Formula  Case  Functional  Remark  Result
amorphous InGaZnO4  Zn atom (bonded to 4 O; to 5 O without the defect; 2.41 Å from the defect) at an O vacancy with one H 2.3 Å away (charge +1; as H on metal; the missing O was bonded to 1 In, 1 Ga and 2 Zn; the metals nearest to the vacant site are Ga at 2.0 Å, Zn at 2.2 Å, Zn at 2.4 Å, In at 3.0 Å and Ga at 3.1 Å)  HSE06 on r2SCAN geometries  such values missed their lab check; a learned potential made the glass  ⁶⁷Zn C_Q 29.0 MHz
an O vacancy with added 2 H near the interface of Al2O3 on GaN(0001)  2.7 Å into the amorphous Al2O3 from interface 1, the Ga face, (0001), of GaN against Al2O3  TASK  one site in one model; the passivant doesn't stay bonded at the defect; includes a wider rearrangement of the stack; the same calculation in HSE06 missed its lab check  +4/+2 trap level above the GaN valence band edge 0.78 eV